First-principles data

silicon vacancy (V_Si) in the vicinity of the Si(001)-Si4O5N2 interface, site with 4 bonded Si neighbours, 8.9 Å into Si from interface 2 by TASK (remark: one site in one model; a nearby site is lower; a lower state of another sort isn't counted; the defect moves or rebonds away from this site; a broken-symmetry spin state; the same calculation in HSE06 missed its lab check) => effective electron correlation energy, U_eff, of the defect in charge state -1 0.28 eV
interstitially incorporated O2 molecule in amorphous indium-gallium oxide (In:Ga molar ratio of 2:1), void-adjacent site, q = 0 geometry: triplet O2, d(O–In) = 2.46 Å, no metal bond on the second O by DD-PBE0 (remark: a learned potential made the glass; not checked against measurements, and a related check on crystals missed; one site in one model) => effective U parameter (correlation energy) 0.61 eV
a-InGaZnO (In:Ga:Zn = 3:1:2) with one O atom replaced by N, site: O, original bonds: O–In 2.08 Å, O–In 2.09 Å, O–In 2.12 Å by r2SCAN (remark: a learned potential made the glass; not checked against measurements, and a related check on crystals missed; a single hole may be bound too weakly; one site in one model; in a larger cell the conduction band may take its electrons) => effective U parameter (correlation energy) 0.89 eV
an N vacancy near the interface of Si3N4 on the polar faces of GaN, 4.0 Å into the amorphous Si3N4 from interface 2, the N face, (000-1), of GaN against Si3N4, at a site bonded to 3 Si by HISS (remark: one site in one model; not converged with the cell's size; the same calculation in HSE06 missed its lab check) => effective electron correlation energy, U_eff, of the defect in charge state +2 -1.14 eV
an O vacancy near the interface of amorphous Al2O3 on amorphous InGaZn4O7, 2.6 Å into the amorphous InGaZn4O7 from interface 2, at a site bonded to 3 In by HSE06 (remark: one site in one model; not converged with the cell's size; a lower structure may be missing; this method missed its lab check) => effective electron correlation energy, U_eff, of the defect in charge state +1 -0.02 eV
V_N near the SiO2/Si3N4 interface, site in the amorphous Si3N4 film, 0.7 Å off interface 1, CN = 3 (Si) by TASK (remark: one site in one model; the defect moves or rebonds away from this site; the same calculation in HSE06 missed its lab check) => effective electron correlation energy, U_eff, of the defect in charge state 0 -0.09 eV
peroxo species hosting self-trapped holes (charge state +2) in amorphous In-Ga-Zn-O (cation composition 2:1:2), localized within a few Å of an O site at the valence band maximum, originally coordinated by one Zn (1.98 Å) and two In (2.13, 2.14 Å) by HSE06 (relaxed in HSE06) (remark: a learned potential made the glass; not checked against measurements, and a related check on crystals missed; one site in one model; includes a lasting rearrangement of the glass) => effective U parameter (correlation energy) -0.81 eV
V_O centre in the near-interface region of Al2O3 on cation-terminated In0.5Ga0.5As(001), 4.5 Å into the amorphous Al2O3 from interface 2, the lower cation-terminated (001) face of In0.5Ga0.5As against Al2O3, at a site bonded to 3 Al by HSE06 (remark: one site in one model; a lower structure may be missing; this method missed its lab check) => effective electron correlation energy, U_eff, of the defect in charge state +1 -0.03 eV
missing O atom near the interface of amorphous Al2O3 with amorphous InGaZnO4, a-InGaZnO4 side, 5.1 Å from interface 2, local coordination 2 In + 2 Zn by TASK (remark: one site in one model; includes a wider rearrangement of the stack; not converged with the cell's size; a lower structure may be missing; the same calculation in HSE06 missed its lab check) => effective electron correlation energy, U_eff, of the defect in charge state +1 -1.47 eV
near-interface H interstitial at Al2O3 on GaN(0001), in GaN, 5.1 Å from interface 2 on its N face (000-1) facing Al2O3, relaxed with 1 N bond(s) at charge +1 and 3 Ga bond(s) at charge -1 by HISS (remark: one site in one model; the same calculation in HSE06 missed its lab check) => effective electron correlation energy, U_eff, of the defect in charge state 0 -1.97 eV
defect of charge +2 consisting of holes self-trapped as a peroxide in non-crystalline In2O3, within a few Å of an O site at E_V, initial d(O–In) = 2.03, 2.07, 2.07 Å by HISS (remark: a learned potential made the glass; not checked against measurements, and a related check on crystals missed; a single hole may be bound too weakly; one site in one model) => effective U parameter (correlation energy) -1.00 eV
N dopant at the O site of amorphous In-Zn-O with cation ratio In:Zn = 1:3, at an O site with original bond lengths of 1.95, 2.00 and 2.03 Å (Zn–O) and 2.05 Å (In–O) by HSE06 (remark: a learned potential made the glass; not checked against measurements, and a related check on crystals missed; a single hole may be bound too weakly; one site in one model) => effective U parameter (correlation energy) -0.48 eV
a-InGaZnO (In:Ga:Zn = 4:1:1) with one O atom replaced by N, site: O, original bonds: O–In 2.04 Å, O–In 2.09 Å, O–In 2.12 Å by r2SCAN (remark: a learned potential made the glass; not checked against measurements, and a related check on crystals missed; a single hole may be bound too weakly; one site in one model) => effective U parameter (correlation energy) 0.44 eV
peroxide state of self-trapped holes (charge +2) in amorphous In-Ga oxide with cation ratio In:Ga = 3:1, localized within a few Å of an O site at the valence band maximum, originally coordinated by one Ga (1.90 Å) and two In (2.13, 2.18 Å) by r2SCAN (remark: a learned potential made the glass; not checked against measurements, and a related check on crystals missed; a single hole may be bound too weakly; one site in one model; includes a lasting rearrangement of the glass) => effective U parameter (correlation energy) -0.31 eV
an O vacancy near the interface of SiO2 on 4H-SiC(1-100), 2.6 Å into the amorphous SiO2 from interface 2, at a site bonded to 2 Si by HISS (remark: one site in one model; the same calculation in HSE06 missed its lab check) => effective electron correlation energy, U_eff, of the defect in charge state +1 -0.74 eV
N on O's site in amorphous InGaZnO4 (cooled at 270 K/ps), at an O site originally bonded to Ga at 1.82 Å, In at 2.13 Å, In at 2.18 Å by HSE06 (relaxed in HSE06) (remark: a learned potential made the glass; not checked against measurements, and a related check on crystals missed; one site in one model) => effective U parameter (correlation energy) 0.53 eV
oxygen vacancy near the interface of silicon (110) with SiO2, site in the amorphous SiO2 film, 3.5 Å off interface 1, CN = 2 (Si) by TASK (remark: one site in one model; not converged with the cell's size; the same calculation in HSE06 missed its lab check) => effective electron correlation energy, U_eff, of the defect in charge state +1 -1.08 eV
N on O's site in amorphous In-Zn oxide (In:Zn = 1:1), at an O site originally bonded to In at 2.10 Å, In at 2.14 Å, In at 2.17 Å, In at 2.18 Å by HSE06 (relaxed in HSE06) (remark: a learned potential made the glass; not checked against measurements, and a related check on crystals missed; one site in one model) => effective U parameter (correlation energy) -0.95 eV
H interstitial near the o-HfO2(100)/a-SiO2 interface, d = 0.8 Å from interface 2 into a-SiO2, bonding: 1 O (q = +1), 2 Hf (q = -1) by HSE06 (remark: one site in one model; the H stays a proton, with its electrons on the stack's own atoms; its depth differs with its charge; this method missed its lab check) => effective electron correlation energy, U_eff, of the defect in charge state 0 -3.12 eV
interstitial H near the interface of Al2O3 on Al0.25Ga0.75N(0001), 3.8 Å into the amorphous Al2O3 from interface 1, the Ga face, (0001), of Al0.25Ga0.75N against Al2O3, bonded to 1 O at charge +1, bonded to 2 Al at charge -1 by TASK (remark: one site in one model; its depth differs with its charge; the same calculation in HSE06 missed its lab check) => effective electron correlation energy, U_eff, of the defect in charge state 0 -3.57 eV
interstitial H near the interface of HfO2/SiO2 on Si(001), 0.7 Å into the Si from interface 1, the upper (001) face of Si against SiO2, bonded to 2 Si at charge +1, bonded to 1 Si at charge -1 by HISS (remark: one site in one model; the same calculation in HSE06 missed its lab check) => effective electron correlation energy, U_eff, of the defect in charge state 0 0.06 eV
N on O's site in amorphous In-Ga oxide (In:Ga = 1:2), at an O site originally bonded to Ga at 1.84 Å, In at 2.11 Å, In at 2.19 Å by HISS (remark: a learned potential made the glass; not checked against measurements, and a related check on crystals missed; a single hole may be bound too weakly; one site in one model; includes a lasting rearrangement of the glass) => effective U parameter (correlation energy) -0.09 eV
interstitial O in amorphous In-Ga-Zn oxide (In:Ga:Zn = 1:3:6), at a site where it rests at charge 0 as a peroxide ion, with O bonded to Ga at 1.92 Å, Zn at 2.23 Å, and O bonded to Ga at 1.92 Å, Ga at 1.94 Å by HISS (remark: a learned potential made the glass; not checked against measurements, and a related check on crystals missed; a single hole may be bound too weakly; one site in one model; a lower form of another sort isn't counted) => effective U parameter (correlation energy) -1.35 eV
N on O's site in amorphous In-Ga-Zn oxide (In:Ga:Zn = 3:1:1), at an O site originally bonded to Ga at 1.86 Å, Zn at 2.06 Å, In at 2.34 Å, In at 2.48 Å by HSE06 (remark: a learned potential made the glass; not checked against measurements, and a related check on crystals missed; a single hole may be bound too weakly; one site in one model) => effective U parameter (correlation energy) -0.52 eV
oxygen interstitial defect in amorphous In-Ga-Zn oxide of metal composition In:Ga:Zn = 4:2:3, site where the 0 charge state forms a peroxide anion, each O coordinated to two In, at 2.11 and 2.29 Å for one O and 2.17 and 2.21 Å for the other by HSE06 (remark: a learned potential made the glass; not checked against measurements, and a related check on crystals missed; a single hole may be bound too weakly; one site in one model) => effective U parameter (correlation energy) -0.52 eV
peroxo species hosting self-trapped holes (charge state +2) in amorphous In-Ga-Zn-O (cation composition 10:1:1), on atoms within a few Å of an O site at the top of the valence band, originally bonded to Ga at 1.90 Å, Zn at 2.07 Å, In at 2.20 Å, In at 2.27 Å by HISS (remark: a learned potential made the glass; not checked against measurements, and a related check on crystals missed; a single hole may be bound too weakly; one site in one model) => effective U parameter (correlation energy) -1.33 eV
O_i in a-Ga-Zn-O (Ga:Zn = 1:2), peroxide site, bond lengths at q = 0: O(1)–Ga 1.95 Å, O(1)–Zn 2.07 and 2.25 Å, O(2)–Zn 2.07 and 2.09 Å by r2SCAN (remark: a learned potential made the glass; not checked against measurements, and a related check on crystals missed; a single hole may be bound too weakly; one site in one model) => effective U parameter (correlation energy) 0.18 eV
interstitially incorporated O2 molecule in amorphous indium-zinc oxide (In:Zn molar ratio of 1:5), void-adjacent site where it sits as triplet O2 in charge state 0, one O not bonded to any metal, the other bonded to Zn at 2.27 Å by HSE06 (remark: a learned potential made the glass; not checked against measurements, and a related check on crystals missed; one site in one model) => effective U parameter (correlation energy) -0.05 eV
an O vacancy near the interface of Al2O3 on 4H-SiC(0001), 5.9 Å into the amorphous Al2O3 from interface 1, the Si face, (0001), of 4H-SiC against Al2O3, at a site bonded to 3 Al by HISS (remark: one site in one model; includes a wider rearrangement of the stack; not converged with the cell's size; a lower structure may be missing; the same calculation in HSE06 missed its lab check) => effective electron correlation energy, U_eff, of the defect in charge state +1 -0.48 eV
a-InGaZnO (In:Ga:Zn = 1:4:1) with one O atom replaced by N, mean value over the sites by DD-PBE0 (remark: a learned potential made the glass; not checked against measurements, and a related check on crystals missed; a single hole may be bound too weakly) => effective U parameter (correlation energy) 0.06 eV
interstitial H near the interface of HfO2 on In-terminated InP(001), 1.5 Å into the InP from interface 2, the lower cation-terminated (001) face of InP against HfO2, bonded to 1 P at charge +1, bonded to 1 P at charge -1 by HSE06 (remark: one site in one model; a charge may be bound only by the small cell; this method missed its lab check) => effective electron correlation energy, U_eff, of the defect in charge state 0 -0.27 eV
a Si dangling bond (backed by three Si) near the interface of Al2O3 on Si(001), 0.9 Å into the Si from interface 1, the upper (001) face of Si against Al2O3 by HSE06 (remark: one site in one model; this method failed its lab check) => effective electron correlation energy, U_eff, of the defect in charge state 0 0.54 eV